Relaxed structures from a DFT study of these cases:
- bis(ethylcyclopentadienyl)ruthenium adsorbed on a full inhibitor layer of phenol (bound by phenol → C6H5O* + ½ H2; 2.5 per nm²) on bare Ru(0001)
- the reaction Ru(EtCp)2 → C14H17Ru* + H* (by C-H scission; Ru(EtCp)2 = bis(ethylcyclopentadienyl)ruthenium) at a full inhibitor layer of phenol (bound by phenol → C6H5O* + ½ H2; 2.5 per nm²) on bare Ru(0001)
- bis(ethylcyclopentadienyl)ruthenium adsorbed on a full inhibitor layer of phenol (bound by phenol → C6H5O* + ½ H2; 2.5 per nm²), less one molecule per cell, on bare Ru(0001)
- the reaction Ru(EtCp)2 → C14H17Ru* + H* (by C-H scission; Ru(EtCp)2 = bis(ethylcyclopentadienyl)ruthenium) at a full inhibitor layer of phenol (bound by phenol → C6H5O* + ½ H2; 2.5 per nm²), less one molecule per cell, on bare Ru(0001)

They can include metastable forms and reference structures, such as a clean host or a free molecule. Learned potentials proposed many of the starting structures, and made any amorphous part.

A slab (C32H33O3Ru101), relaxed in r2SCAN+rVV10 with the first 50 atoms held:
169
Lattice="13.485 0 0 -6.7425 11.6784 0 0 0 27.5" pbc="T T F"
Ru 0 1.557 6
Ru 2.697 1.557 6
Ru 5.394 1.557 6
Ru 8.091 1.557 6
Ru 10.788 1.557 6
Ru -1.349 3.893 6
Ru 1.348 3.893 6
Ru 4.045 3.893 6
Ru 6.742 3.893 6
Ru 9.439 3.893 6
Ru -2.697 6.229 6
Ru 0 6.229 6
Ru 2.697 6.229 6
Ru 5.394 6.229 6
Ru 8.091 6.229 6
Ru -4.046 8.564 6
Ru -1.349 8.564 6
Ru 1.348 8.564 6
Ru 4.045 8.564 6
Ru 6.742 8.564 6
Ru -5.394 10.9 6
Ru -2.697 10.9 6
Ru 0 10.9 6
Ru 2.697 10.9 6
Ru 5.394 10.9 6
Ru 1.348 0.779 8.126
Ru 4.045 0.779 8.126
Ru 6.742 0.779 8.126
Ru 9.439 0.779 8.126
Ru 12.136 0.779 8.126
Ru 0 3.114 8.126
Ru 2.697 3.114 8.126
Ru 5.394 3.114 8.126
Ru 8.091 3.114 8.126
Ru 10.788 3.114 8.126
Ru -1.349 5.45 8.126
Ru 1.348 5.45 8.126
Ru 4.045 5.45 8.126
Ru 6.742 5.45 8.126
Ru 9.439 5.45 8.126
Ru -2.697 7.786 8.126
Ru 0 7.786 8.126
Ru 2.697 7.786 8.126
Ru 5.394 7.786 8.126
Ru 8.091 7.786 8.126
Ru -4.046 10.121 8.126
Ru -1.349 10.121 8.126
Ru 1.348 10.121 8.126
Ru 4.045 10.121 8.126
Ru 6.742 10.121 8.126
Ru 5.4 1.553 10.227
Ru -1.364 3.889 10.222
Ru 1.36 3.893 10.226
Ru -2.688 6.227 10.225
Ru 0.008 6.225 10.234
Ru 2.708 6.226 10.24
Ru -4.05 8.576 10.228
Ru 1.343 8.568 10.235
Ru 4.044 8.57 10.239
Ru 2.712 10.899 10.246
Ru -0.003 1.548 10.253
Ru 10.821 1.548 10.268
Ru 2.69 1.554 10.261
Ru 8.106 1.556 10.257
Ru 4.053 3.886 10.258
Ru 6.751 3.888 10.256
Ru 9.444 3.888 10.266
Ru 5.396 6.225 10.273
Ru 8.091 6.227 10.255
Ru -1.358 8.566 10.254
Ru 6.735 8.567 10.259
Ru -5.404 10.915 10.265
Ru -2.691 10.903 10.261
Ru -0.003 10.903 10.26
Ru 5.399 10.909 10.253
Ru -0.024 7.761 12.25
Ru 1.34 0.767 12.328
Ru 4.022 0.767 12.325
Ru 6.818 0.762 12.333
Ru 9.496 0.777 12.286
Ru 2.653 3.108 12.279
Ru 5.409 3.093 12.308
Ru 8.145 3.07 12.292
Ru 10.808 3.068 12.313
Ru -0.002 3.168 12.264
Ru -1.311 5.432 12.281
Ru 1.308 5.425 12.254
Ru 4.033 5.406 12.316
Ru 6.763 5.437 12.344
Ru 9.484 5.398 12.334
Ru -2.692 7.791 12.325
Ru 5.372 7.777 12.324
Ru 8.092 7.816 12.317
Ru -1.336 10.096 12.331
Ru 1.354 10.092 12.273
Ru 6.77 10.133 12.294
Ru -4.095 10.151 12.282
Ru 2.602 7.766 12.352
Ru 4.024 10.096 12.369
Ru 12.198 0.841 12.633
H 5.178 11.514 14.081
C -2.833 6 14.346
C 6.761 2.025 14.408
C 4.315 2.111 14.423
O 3.915 5.478 14.407
C 8.174 6.144 14.423
C 3.782 6.778 14.393
C 4.958 7.62 14.441
C 2.335 8.794 14.402
C -1.288 11.577 14.416
C 6.728 0.591 14.466
C 4.23 0.677 14.46
C 5.559 2.809 14.459
C 9.381 5.354 14.464
O 7.027 5.53 14.459
C -2.703 7.434 14.463
C 2.47 7.372 14.467
C 8.279 7.6 14.455
C -3.896 8.207 14.453
C 4.792 9.039 14.493
C 3.503 9.647 14.474
O -1.327 10.272 14.452
Ru -0.157 2.363 14.573
H -1.959 5.385 14.563
H 7.695 2.523 14.678
H 3.432 2.673 14.691
H 1.37 9.223 14.682
H -3.813 9.252 14.749
H 5.595 3.825 14.834
H 2.247 4.193 14.812
H 9.299 4.335 14.827
H 1.65 6.744 14.796
H 7.569 0.035 14.864
H 3.347 0.199 14.875
H 9.597 0.851 14.879
H 5.823 7.139 14.876
H -1.795 7.871 14.863
H 7.474 8.159 14.919
H 5.622 9.614 14.877
C 12.426 0.472 14.96
H 3.381 10.6 14.964
H -0.124 5.315 15.086
H -5.811 11.071 15.054
C 1.42 3.752 15.352
C 0.156 4.369 15.526
H 10.224 2.266 15.629
C 6.758 11.325 15.572
C 10.056 1.201 15.828
C 11.37 0.526 16.007
C 1.421 2.545 16.123
H 2.231 1.842 16.231
C -0.624 3.589 16.445
H 10.822 4.238 16.356
H 8.158 1.545 16.828
C 0.183 2.484 16.81
C 6.39 10.983 16.838
C 9.096 1.013 16.992
C -1.907 3.983 17.099
C 5.072 11.51 17.098
H 2.12 11.635 17.146
H -0.138 1.675 17.446
H -1.365 6.056 17.463
H 6.986 10.422 17.546
H 11.196 3.13 17.664
H 9.533 1.389 17.92
C -1.707 5.185 18.026
H 4.533 11.388 18.029
H -2.643 5.45 18.521
H -0.961 4.969 18.793

A slab (C32H33O3Ru101), relaxed in r2SCAN+rVV10 with the first 50 atoms held:
169
Lattice="13.485 0 0 -6.7425 11.6784 0 0 0 27.5" pbc="T T F"
Ru 0 1.557 6
Ru 2.697 1.557 6
Ru 5.394 1.557 6
Ru 8.091 1.557 6
Ru 10.788 1.557 6
Ru -1.349 3.893 6
Ru 1.348 3.893 6
Ru 4.045 3.893 6
Ru 6.742 3.893 6
Ru 9.439 3.893 6
Ru -2.697 6.229 6
Ru 0 6.229 6
Ru 2.697 6.229 6
Ru 5.394 6.229 6
Ru 8.091 6.229 6
Ru -4.046 8.564 6
Ru -1.349 8.564 6
Ru 1.348 8.564 6
Ru 4.045 8.564 6
Ru 6.742 8.564 6
Ru -5.394 10.9 6
Ru -2.697 10.9 6
Ru 0 10.9 6
Ru 2.697 10.9 6
Ru 5.394 10.9 6
Ru 1.348 0.779 8.126
Ru 4.045 0.779 8.126
Ru 6.742 0.779 8.126
Ru 9.439 0.779 8.126
Ru 12.136 0.779 8.126
Ru 0 3.114 8.126
Ru 2.697 3.114 8.126
Ru 5.394 3.114 8.126
Ru 8.091 3.114 8.126
Ru 10.788 3.114 8.126
Ru -1.349 5.45 8.126
Ru 1.348 5.45 8.126
Ru 4.045 5.45 8.126
Ru 6.742 5.45 8.126
Ru 9.439 5.45 8.126
Ru -2.697 7.786 8.126
Ru 0 7.786 8.126
Ru 2.697 7.786 8.126
Ru 5.394 7.786 8.126
Ru 8.091 7.786 8.126
Ru -4.046 10.121 8.126
Ru -1.349 10.121 8.126
Ru 1.348 10.121 8.126
Ru 4.045 10.121 8.126
Ru 6.742 10.121 8.126
Ru 10.812 1.544 10.236
Ru 5.402 1.554 10.228
Ru 8.097 1.564 10.237
Ru -1.36 3.89 10.222
Ru -2.684 6.228 10.222
Ru 0.009 6.222 10.238
Ru 2.706 6.222 10.243
Ru -4.045 8.573 10.224
Ru 1.347 8.563 10.235
Ru 4.042 8.566 10.239
Ru -5.404 10.907 10.247
Ru 2.708 10.898 10.244
Ru -0.004 1.55 10.251
Ru 2.692 1.553 10.265
Ru 1.354 3.888 10.255
Ru 4.05 3.881 10.267
Ru 6.749 3.89 10.251
Ru 9.443 3.892 10.253
Ru 5.395 6.225 10.268
Ru 8.092 6.227 10.251
Ru -1.356 8.563 10.252
Ru 6.735 8.569 10.265
Ru -2.688 10.906 10.26
Ru 0.002 10.901 10.255
Ru 5.399 10.917 10.272
Ru 1.379 0.781 12.328
Ru 4.046 0.764 12.326
Ru 6.842 0.76 12.336
Ru 9.479 0.804 12.277
Ru 2.63 3.096 12.312
Ru 5.422 3.09 12.315
Ru 8.148 3.072 12.282
Ru 10.807 3.064 12.279
Ru -0.005 3.169 12.294
Ru -1.302 5.425 12.287
Ru 1.315 5.433 12.267
Ru 4.055 5.401 12.318
Ru 6.776 5.442 12.34
Ru 9.493 5.4 12.321
Ru -2.68 7.793 12.326
Ru -0.015 7.763 12.25
Ru 5.382 7.773 12.312
Ru 8.102 7.816 12.31
Ru -1.327 10.096 12.325
Ru 1.349 10.077 12.265
Ru 6.769 10.142 12.303
Ru -4.078 10.152 12.272
Ru 2.607 7.765 12.373
Ru 4.025 10.062 12.417
Ru 12.24 0.848 12.652
H 10.796 0.014 13.254
C -2.779 6.053 14.343
C 6.883 1.975 14.409
C 4.442 2.117 14.436
O 4.066 5.48 14.403
C 8.224 6.18 14.415
C 3.883 6.773 14.395
C 8.32 7.637 14.446
C 5.025 7.658 14.437
C -3.857 8.25 14.441
C 2.35 8.717 14.446
O -1.286 10.256 14.446
C -1.219 11.56 14.416
C 6.812 0.543 14.47
C 4.317 0.686 14.458
C 5.696 2.787 14.462
C 9.437 5.397 14.455
O 7.08 5.56 14.452
C 2.545 7.305 14.48
C -2.66 7.485 14.464
C 4.8 9.073 14.514
C 3.487 9.61 14.522
C 12.599 0.494 14.649
Ru 0.425 2.156 14.625
H -1.893 5.454 14.565
H -5.61 11.13 14.563
H 7.831 2.448 14.677
H 3.57 2.691 14.693
H 1.374 9.107 14.735
H -3.78 9.297 14.733
H 9.723 0.732 14.833
H 5.758 3.803 14.835
H 9.358 4.384 14.834
H 1.757 6.637 14.81
H 0.904 11.641 14.85
H 3.428 0.239 14.891
H 0.09 5.149 14.873
H 5.904 7.206 14.872
H -1.752 7.931 14.852
H 7.517 8.196 14.912
H 5.606 9.691 14.883
H 2.599 4.294 14.953
H 3.332 10.56 15.003
C -6.434 11.505 15.168
C 1.763 3.8 15.429
C 0.424 4.275 15.415
H 10.391 2.164 15.478
C 11.634 0.464 15.74
C 10.287 1.1 15.714
H 11.069 3.965 15.976
C 1.794 2.647 16.268
C -0.366 3.491 16.313
H 2.659 2.048 16.51
C 6.771 11.058 16.48
C 0.487 2.477 16.814
C -1.728 3.828 16.81
C 5.457 11.439 16.807
H 8.489 1.4 16.887
C 9.455 0.9 16.971
H -1.353 5.956 17.067
H -6.039 10.496 17.112
H 2.524 11.516 17.154
H 11.375 2.994 17.402
H 0.18 1.678 17.471
C -1.709 5.106 17.653
H 4.979 11.26 17.762
H 9.96 1.295 17.855
H -2.712 5.343 18.013
H -1.049 4.995 18.515

A slab (C32H33O3Ru101), relaxed in r2SCAN+rVV10 with the first 50 atoms held:
169
Lattice="13.485 0 0 -6.7425 11.6784 0 0 0 27.5" pbc="T T F"
Ru 0 1.557 6
Ru 2.697 1.557 6
Ru 5.394 1.557 6
Ru 8.091 1.557 6
Ru 10.788 1.557 6
Ru -1.349 3.893 6
Ru 1.348 3.893 6
Ru 4.045 3.893 6
Ru 6.742 3.893 6
Ru 9.439 3.893 6
Ru -2.697 6.229 6
Ru 0 6.229 6
Ru 2.697 6.229 6
Ru 5.394 6.229 6
Ru 8.091 6.229 6
Ru -4.046 8.564 6
Ru -1.349 8.564 6
Ru 1.348 8.564 6
Ru 4.045 8.564 6
Ru 6.742 8.564 6
Ru -5.394 10.9 6
Ru -2.697 10.9 6
Ru 0 10.9 6
Ru 2.697 10.9 6
Ru 5.394 10.9 6
Ru 1.348 0.779 8.126
Ru 4.045 0.779 8.126
Ru 6.742 0.779 8.126
Ru 9.439 0.779 8.126
Ru 12.136 0.779 8.126
Ru 0 3.114 8.126
Ru 2.697 3.114 8.126
Ru 5.394 3.114 8.126
Ru 8.091 3.114 8.126
Ru 10.788 3.114 8.126
Ru -1.349 5.45 8.126
Ru 1.348 5.45 8.126
Ru 4.045 5.45 8.126
Ru 6.742 5.45 8.126
Ru 9.439 5.45 8.126
Ru -2.697 7.786 8.126
Ru 0 7.786 8.126
Ru 2.697 7.786 8.126
Ru 5.394 7.786 8.126
Ru 8.091 7.786 8.126
Ru -4.046 10.121 8.126
Ru -1.349 10.121 8.126
Ru 1.348 10.121 8.126
Ru 4.045 10.121 8.126
Ru 6.742 10.121 8.126
Ru 10.795 1.537 10.242
Ru 5.397 1.559 10.225
Ru 8.097 1.563 10.243
Ru -1.354 3.898 10.239
Ru 1.361 3.896 10.248
Ru -2.684 6.224 10.245
Ru 0.01 6.221 10.236
Ru 2.705 6.226 10.234
Ru -4.032 8.574 10.239
Ru 1.339 8.566 10.234
Ru 4.045 8.572 10.224
Ru -5.396 10.896 10.233
Ru 2.698 10.902 10.236
Ru 5.401 10.903 10.241
Ru -0.006 1.546 10.252
Ru 2.686 1.554 10.264
Ru 4.047 3.89 10.267
Ru 6.751 3.894 10.255
Ru 9.439 3.898 10.26
Ru 5.396 6.226 10.265
Ru 8.089 6.228 10.25
Ru -1.353 8.565 10.26
Ru 6.739 8.568 10.259
Ru -2.688 10.909 10.264
Ru -0.003 10.905 10.259
Ru 4.042 0.774 12.311
Ru 6.811 0.776 12.326
Ru 9.45 0.76 12.262
Ru 2.681 3.134 12.299
Ru 5.407 3.115 12.312
Ru 8.123 3.089 12.286
Ru 10.745 3.075 12.274
Ru 0.02 3.166 12.324
Ru 1.32 5.411 12.316
Ru 4.036 5.424 12.319
Ru 9.466 5.439 12.309
Ru 6.775 5.452 12.345
Ru -2.674 7.8 12.334
Ru -0.014 7.764 12.26
Ru 2.624 7.778 12.306
Ru 5.376 7.789 12.298
Ru 8.09 7.827 12.312
Ru -4.059 10.144 12.286
Ru -1.312 10.114 12.339
Ru 1.351 10.096 12.276
Ru 4.028 10.113 12.342
Ru 6.755 10.15 12.277
Ru 1.332 0.753 12.396
Ru 12.095 0.785 12.42
Ru -1.28 5.406 12.362
H -1.152 4.519 13.947
C 0.08 2.413 14.284
H 10.526 3.078 14.269
C 3.838 6.877 14.348
C 5.51 0.007 14.414
C 4.272 0.766 14.442
C 1.112 1.372 14.441
C 12.265 1.73 14.444
C 6.778 2.15 14.399
C 4.331 2.21 14.426
O 3.977 5.576 14.387
C 8.174 6.319 14.417
C 2.542 7.509 14.417
C 5.023 7.688 14.421
C 8.15 7.778 14.449
C -4.101 8.509 14.364
C 2.445 8.93 14.376
C 0.471 0.097 14.514
C 12.515 0.336 14.547
C 6.769 0.713 14.468
C 5.568 2.913 14.469
O 7.087 5.603 14.466
C 9.455 5.654 14.468
C -2.831 6.439 14.502
C -2.838 7.853 14.499
C 4.897 9.107 14.478
C 3.625 9.749 14.475
O -1.261 10.381 14.463
H 7.703 2.673 14.649
H 1.483 9.38 14.64
H -4.121 9.578 14.604
H 3.449 2.791 14.688
Ru 0.383 4.369 14.663
H 1.683 6.909 14.661
H 5.596 3.938 14.815
H -1.918 5.954 14.805
H 5.864 7.164 14.848
H 5.763 9.654 14.823
H 7.616 0.171 14.871
H 3.427 0.252 14.885
H 9.55 0.902 14.854
H 2.055 1.581 14.91
H 9.452 4.668 14.915
H 7.298 8.279 14.879
H -1.987 8.416 14.858
H 3.496 10.722 14.919
C 11.061 2.424 15.01
H -5.816 10.899 14.961
H 5.1 11.348 15.046
C 10.016 1.524 15.63
H 11.417 3.16 15.731
H 2.73 5.575 16.026
H 9.226 2.109 16.104
C 1.768 5.166 16.267
H 0.375 6.922 16.349
H 10.449 0.867 16.388
C 0.538 5.856 16.428
H 2.274 3.009 16.507
C 1.529 3.788 16.496
C 0.15 3.639 16.839
C -0.466 4.912 16.809
H -2.583 4.565 17.014
H -2.11 6.252 16.988
H -0.338 2.707 17.086
C -1.814 5.266 17.351
C -1.78 5.279 18.883
H -1.032 5.985 19.247
H -1.527 4.293 19.276
H -2.752 5.57 19.286

A slab (C32H33O3Ru101), relaxed in r2SCAN+rVV10 with the first 50 atoms held:
169
Lattice="13.485 0 0 -6.7425 11.6784 0 0 0 27.5" pbc="T T F"
Ru 0 1.557 6
Ru 2.697 1.557 6
Ru 5.394 1.557 6
Ru 8.091 1.557 6
Ru 10.788 1.557 6
Ru -1.349 3.893 6
Ru 1.348 3.893 6
Ru 4.045 3.893 6
Ru 6.742 3.893 6
Ru 9.439 3.893 6
Ru -2.697 6.229 6
Ru 0 6.229 6
Ru 2.697 6.229 6
Ru 5.394 6.229 6
Ru 8.091 6.229 6
Ru -4.046 8.564 6
Ru -1.349 8.564 6
Ru 1.348 8.564 6
Ru 4.045 8.564 6
Ru 6.742 8.564 6
Ru -5.394 10.9 6
Ru -2.697 10.9 6
Ru 0 10.9 6
Ru 2.697 10.9 6
Ru 5.394 10.9 6
Ru 1.348 0.779 8.126
Ru 4.045 0.779 8.126
Ru 6.742 0.779 8.126
Ru 9.439 0.779 8.126
Ru 12.136 0.779 8.126
Ru 0 3.114 8.126
Ru 2.697 3.114 8.126
Ru 5.394 3.114 8.126
Ru 8.091 3.114 8.126
Ru 10.788 3.114 8.126
Ru -1.349 5.45 8.126
Ru 1.348 5.45 8.126
Ru 4.045 5.45 8.126
Ru 6.742 5.45 8.126
Ru 9.439 5.45 8.126
Ru -2.697 7.786 8.126
Ru 0 7.786 8.126
Ru 2.697 7.786 8.126
Ru 5.394 7.786 8.126
Ru 8.091 7.786 8.126
Ru -4.046 10.121 8.126
Ru -1.349 10.121 8.126
Ru 1.348 10.121 8.126
Ru 4.045 10.121 8.126
Ru 6.742 10.121 8.126
Ru 10.799 1.548 10.243
Ru 2.69 1.565 10.248
Ru 5.394 1.56 10.226
Ru -1.343 3.889 10.249
Ru -2.68 6.222 10.23
Ru 8.091 6.224 10.249
Ru -4.043 8.572 10.228
Ru 1.34 8.568 10.246
Ru 4.043 8.567 10.225
Ru 6.741 8.562 10.244
Ru 2.698 10.895 10.243
Ru -0.001 1.552 10.255
Ru 8.101 1.559 10.253
Ru 1.348 3.891 10.262
Ru 4.043 3.893 10.266
Ru 6.747 3.89 10.253
Ru 9.446 3.891 10.254
Ru 0.006 6.219 10.258
Ru 2.706 6.225 10.256
Ru 5.395 6.222 10.277
Ru -1.352 8.564 10.261
Ru -5.393 10.899 10.255
Ru -2.69 10.903 10.263
Ru -0.004 10.906 10.266
Ru 5.4 10.893 10.251
Ru 1.31 0.762 12.292
Ru 4.003 0.777 12.324
Ru 6.791 0.774 12.321
Ru 9.486 0.792 12.278
Ru 12.155 0.794 12.301
Ru 10.795 3.046 12.284
Ru 0.003 3.094 12.305
Ru 2.639 3.108 12.305
Ru 5.401 3.113 12.319
Ru 8.145 3.075 12.291
Ru -1.291 5.4 12.328
Ru 1.317 5.423 12.291
Ru 4.028 5.431 12.346
Ru 6.777 5.44 12.348
Ru 9.494 5.398 12.329
Ru -2.673 7.788 12.335
Ru -0.007 7.773 12.271
Ru 2.635 7.777 12.326
Ru 5.398 7.787 12.315
Ru 8.112 7.806 12.305
Ru -4.088 10.135 12.284
Ru -1.33 10.106 12.341
Ru 1.347 10.108 12.293
Ru 4.045 10.137 12.337
Ru 6.774 10.151 12.294
C 4.162 2.145 14.437
C 6.617 2.142 14.416
O 7.122 5.517 14.441
O 3.907 5.651 14.432
C -2.716 5.948 14.352
C 8.291 6.107 14.405
C 3.872 6.956 14.404
C 8.4 7.566 14.432
C 5.113 7.709 14.448
C 2.618 9.1 14.4
C -1.36 11.647 14.417
C 4.135 0.708 14.472
C 6.634 0.704 14.455
C 5.391 2.882 14.472
C 9.489 5.308 14.467
C -2.585 7.384 14.467
C 2.614 7.665 14.468
C -3.769 8.166 14.453
C 5.077 9.14 14.475
C 3.844 9.857 14.482
O -1.354 10.341 14.455
H -1.833 5.34 14.597
H 3.249 2.68 14.709
H 7.534 2.661 14.703
H 1.687 9.61 14.669
H 5.39 3.903 14.836
H 1.745 7.129 14.835
H 5.948 7.151 14.847
H -3.683 9.205 14.763
H 5.974 9.681 14.775
H 3.264 0.195 14.866
H 7.488 0.188 14.879
H 9.415 4.298 14.86
H -1.67 7.814 14.857
H 7.606 8.113 14.925
H 3.821 10.855 14.902
H 9.385 1.125 15.153
H 11.464 2.794 15.35
C 9.984 1.264 16.046
C 11.087 2.168 16.148
H 7.458 4.303 16.294
H 1.398 11.053 16.814
H 3.418 9.497 17.038
H 6.315 1.765 17.099
C 7.931 4.111 17.247
C 9.839 0.567 17.292
H 9.599 5.608 17.29
C 11.632 2.042 17.46
H 4.903 3.795 17.484
Ru 9.56 2.7 17.629
C 2.125 11.153 17.626
C 9.051 4.818 17.782
H -1.014 2.596 17.853
C 2.812 9.811 17.89
C 6.307 2.25 18.08
H 2.076 9.03 18.09
C 10.868 1.059 18.162
H 4.136 2.354 18.161
C 4.996 3.021 18.25
C 7.501 3.142 18.21
H 1.548 11.435 18.511
H 6.371 1.451 18.825
H 3.473 9.88 18.756
C 9.322 4.294 19.082
H 11.03 0.743 19.182
H 4.952 3.51 19.225
C 8.363 3.266 19.347
H 10.114 4.611 19.744
H 8.307 2.665 20.243

A slab (C32H33O3Ru101), relaxed in r2SCAN+rVV10 with the first 50 atoms held:
169
Lattice="13.485 0 0 -6.7425 11.6784 0 0 0 27.5" pbc="T T F"
Ru 0 1.557 6
Ru 2.697 1.557 6
Ru 5.394 1.557 6
Ru 8.091 1.557 6
Ru 10.788 1.557 6
Ru -1.349 3.893 6
Ru 1.348 3.893 6
Ru 4.045 3.893 6
Ru 6.742 3.893 6
Ru 9.439 3.893 6
Ru -2.697 6.229 6
Ru 0 6.229 6
Ru 2.697 6.229 6
Ru 5.394 6.229 6
Ru 8.091 6.229 6
Ru -4.046 8.564 6
Ru -1.349 8.564 6
Ru 1.348 8.564 6
Ru 4.045 8.564 6
Ru 6.742 8.564 6
Ru -5.394 10.9 6
Ru -2.697 10.9 6
Ru 0 10.9 6
Ru 2.697 10.9 6
Ru 5.394 10.9 6
Ru 1.348 0.779 8.126
Ru 4.045 0.779 8.126
Ru 6.742 0.779 8.126
Ru 9.439 0.779 8.126
Ru 12.136 0.779 8.126
Ru 0 3.114 8.126
Ru 2.697 3.114 8.126
Ru 5.394 3.114 8.126
Ru 8.091 3.114 8.126
Ru 10.788 3.114 8.126
Ru -1.349 5.45 8.126
Ru 1.348 5.45 8.126
Ru 4.045 5.45 8.126
Ru 6.742 5.45 8.126
Ru 9.439 5.45 8.126
Ru -2.697 7.786 8.126
Ru 0 7.786 8.126
Ru 2.697 7.786 8.126
Ru 5.394 7.786 8.126
Ru 8.091 7.786 8.126
Ru -4.046 10.121 8.126
Ru -1.349 10.121 8.126
Ru 1.348 10.121 8.126
Ru 4.045 10.121 8.126
Ru 6.742 10.121 8.126
Ru 10.8 1.548 10.241
Ru 2.687 1.564 10.245
Ru 5.393 1.56 10.225
Ru -2.679 6.222 10.229
Ru -4.045 8.571 10.227
Ru 1.341 8.569 10.245
Ru 4.043 8.567 10.227
Ru 6.739 8.562 10.244
Ru 2.697 10.892 10.244
Ru 0.001 1.55 10.255
Ru 8.1 1.557 10.251
Ru -1.345 3.891 10.252
Ru 1.349 3.891 10.269
Ru 4.041 3.892 10.268
Ru 6.746 3.892 10.254
Ru 9.448 3.892 10.257
Ru 0.007 6.217 10.251
Ru 2.704 6.224 10.258
Ru 5.395 6.221 10.279
Ru 8.09 6.222 10.252
Ru -1.354 8.565 10.26
Ru -5.393 10.901 10.257
Ru -2.69 10.902 10.263
Ru -0.005 10.905 10.266
Ru 5.399 10.893 10.255
Ru 1.321 0.745 12.287
Ru 4.006 0.775 12.326
Ru 6.792 0.773 12.316
Ru 9.488 0.793 12.278
Ru 12.141 0.78 12.293
Ru 10.777 3.041 12.277
Ru 0.008 3.093 12.337
Ru 2.658 3.106 12.301
Ru 5.402 3.112 12.319
Ru 8.145 3.075 12.287
Ru -1.301 5.424 12.316
Ru 1.316 5.435 12.286
Ru 4.027 5.43 12.346
Ru 9.495 5.396 12.338
Ru -2.676 7.788 12.333
Ru -0.01 7.769 12.267
Ru 2.63 7.778 12.33
Ru 5.394 7.787 12.315
Ru 8.108 7.806 12.307
Ru -4.089 10.133 12.284
Ru -1.328 10.106 12.342
Ru 1.347 10.108 12.294
Ru 6.773 10.147 12.291
Ru 6.773 5.441 12.354
Ru 4.044 10.136 12.352
C 4.162 2.132 14.428
C 6.614 2.164 14.407
H -0.554 3.492 14.364
O 3.895 5.652 14.438
C -2.733 5.919 14.355
C 8.27 6.097 14.417
C 3.853 6.957 14.405
C 8.392 7.555 14.429
C 5.088 7.723 14.445
C -3.771 8.146 14.446
C 2.573 9.089 14.406
C -1.325 11.65 14.419
C 4.159 0.696 14.467
C 6.661 0.724 14.453
C 5.38 2.887 14.471
C 9.465 5.294 14.477
O 7.103 5.512 14.46
C -2.593 7.356 14.462
C 2.589 7.653 14.47
C 5.033 9.157 14.488
C 3.791 9.858 14.504
O -1.312 10.344 14.458
H -1.859 5.311 14.618
H 3.239 2.647 14.702
H 7.52 2.711 14.674
H 1.634 9.586 14.671
H 5.371 3.906 14.841
H 9.378 4.273 14.832
H 1.723 7.106 14.83
H -3.674 9.183 14.759
H 5.927 9.699 14.792
H 3.296 0.173 14.862
H 7.533 0.232 14.874
H 5.927 7.176 14.852
H -1.675 7.78 14.854
H 7.602 8.11 14.92
H 3.744 10.858 14.921
H 12.266 0.94 14.984
C -0.034 2.843 15.085
C -0.428 1.517 15.452
H -5.46 10.449 15.452
H 1.554 4.194 15.91
H 9.562 2.264 15.955
C 1.03 3.25 15.951
C 0.399 1.088 16.538
C -5.33 10.48 16.54
H -4.315 10.831 16.741
C 1.301 2.163 16.837
H 10.597 4.835 16.797
H -5.416 9.463 16.929
C 9.506 2.08 17.035
H 7.335 1.924 17.114
Ru -0.761 2.827 17.142
H 6.118 10.987 17.06
H 9.645 1.002 17.167
C -6.364 11.412 17.171
H 7.949 3.559 17.37
C 11.025 4.157 17.519
H 2.058 2.147 17.608
C 8.138 2.503 17.574
C 10.624 2.797 17.726
H -6.178 11.502 18.245
C -1.414 4.471 18.438
H -0.91 5.421 18.526
H 8.088 2.357 18.655
C 11.425 2.284 18.798
H 11.358 1.285 19.204
C -1.165 3.31 19.231
H -0.439 3.228 20.025
